DFT results

At the HSE06+SOC level, electrons in the conduction band of CaZr₄(PO₄)₆ (R3̄) (remark: The electrons are so heavy that they may hop rather than move in bands, which the calculation assumes) shows a Seebeck coefficient at 600 K and a carrier concentration of 1e+18 cm⁻³ of -764 μV/K, a Seebeck coefficient at 600 K and a carrier concentration of 1e+19 cm⁻³ of -566 μV/K, a Seebeck coefficient at 600 K and a carrier concentration of 1e+20 cm⁻³ of -366 μV/K and a Seebeck coefficient at 600 K and a carrier concentration of 1e+21 cm⁻³ of -160 μV/K.

According to r2SCAN+SOC, the Zr-Ti-Ni compound ZrTi₂Ni₉ (R3̄m) (remark: The undoped crystal's own electrons and holes change the coefficient by 10 μV/K or more up to 10²¹ per cm³ at 300 K, up to 10²¹ at 600 K and up to 10²¹ at 900 K, and the second set's often at heavier doping and lower temperature too. Those values, of which some even have their sign reversed, hang on the overlap, and on giving electrons and holes the same relaxation time. HSE06 gives these bands no gap) has an intrinsic conductivity normalised by the relaxation time τ at 300 K of 80 ×10¹⁸ per Ω m s, an intrinsic conductivity normalised by the relaxation time τ at 600 K of 82 ×10¹⁸ per Ω m s and an intrinsic conductivity normalised by the relaxation time τ at 900 K of 87 ×10¹⁸ per Ω m s.

At the r2SCAN level, ZnBeSe₂ (zinc beryllium selenide) (Pna2₁) shows a mean polar LO phonon energy of 40 meV.

At the r2SCAN+rVV10 level, Ba₆Te₅S (C2/m) shows a vibrational contribution to the free energy at 50 K of 15 meV atom⁻¹, a vibrational contribution to the free energy at 100 K of 6 meV atom⁻¹, a vibrational contribution to the free energy at 200 K of -26 meV atom⁻¹, a vibrational contribution to the free energy at 298 K of -71 meV atom⁻¹, a vibrational contribution to the free energy at 600 K of -252 meV atom⁻¹ and a vibrational contribution to the free energy at 1000 K of -552 meV atom⁻¹.

According to HSE06+SOC, 1T-HfTe₂ has an intrinsic conductivity normalised by the relaxation time τ at 300 K of 40 ×10¹⁸ per Ω m s, an intrinsic conductivity normalised by the relaxation time τ at 600 K of 44 ×10¹⁸ per Ω m s and an intrinsic conductivity normalised by the relaxation time τ at 900 K of 49 ×10¹⁸ per Ω m s.

At the r2SCAN+SOC level, hole-type charge carriers in BiP₃O₉ (P2₁/c) shows a Seebeck coefficient at 600 K and a carrier concentration of 1e+18 cm⁻³ of 694 μV/K, a Seebeck coefficient at 600 K and a carrier concentration of 1e+19 cm⁻³ of 496 μV/K, a Seebeck coefficient at 600 K and a carrier concentration of 1e+20 cm⁻³ of 299 μV/K and a Seebeck coefficient at 600 K and a carrier concentration of 1e+21 cm⁻³ of 115 μV/K.

According to HSE06+SOC, electrons in the conduction band of Ag₂BeSnS₄ (silver beryllium tin sulfide) (I4̄2m) has a Seebeck coefficient at 900 K and a carrier concentration of 1e+18 cm⁻³ of -478 μV/K, a Seebeck coefficient at 900 K and a carrier concentration of 1e+19 cm⁻³ of -286 μV/K and a Seebeck coefficient at 900 K and a carrier concentration of 1e+20 cm⁻³ of -143 μV/K.

According to r2SCAN+U and HSE06, CaMoSbO₆ (C2/c) has an ion-clamped dielectric constant of 4.03, an ionic contribution to the dielectric constant of 11.3, an optical index n of 2.01, an optical anisotropy Δn of 0.415, a reflectance R (hν < E_g) of 0.112 and an electronic part of the polarisability (α_el) of 14.4 Å³ per formula unit.

At the r2SCAN level, Ba₃Ge₂B₆O₁₆ (P1̄) shows a hole polaron coupling constant α of 9.6 and an electron polaron coupling constant α of 3.2.

At the r2SCAN+SOC level, hole-type charge carriers in InTaO₄ (indium tantalum oxide) (C2/m) shows a maximum S²σ/τ at 300 K of 11 ×10¹⁰ W/(m K² s), a maximum S²σ/τ at 600 K of 22 ×10¹⁰ W/(m K² s) and a maximum S²σ/τ at 900 K of 30 ×10¹⁰ W/(m K² s).

According to r2SCAN+U+rVV10 and HSE06, RbVCl₃ (rubidium vanadium chloride) (P6₃/mmc) has an ion-clamped dielectric constant of 2.93, an ionic contribution to the dielectric constant of 3.84, an optical index n of 1.71, an optical anisotropy Δn of 0.115, a reflectance R (hν < E_g) of 0.069 and an electronic part of the polarisability (α_el) of 11.8 Å³ per formula unit.

According to r2SCAN+SOC, electrons in the conduction band of Ag₂W₂O₇ (silver tungsten oxide) (P1̄) has a maximum S²σ/τ at 300 K of 17 ×10¹⁰ W/(m K² s), a maximum S²σ/τ at 600 K of 31 ×10¹⁰ W/(m K² s) and a maximum S²σ/τ at 900 K of 38 ×10¹⁰ W/(m K² s).